Calculated properties

Calculations on TlMgTiBr₆ [Cc] with r2SCAN+U+rVV10 yield an electron band mass of 8.20 m_0.
Calculations on Sr₂LuRuO₆ double perovskite with DFT (r2SCAN) yield an electron band mass of 0.92 m_0.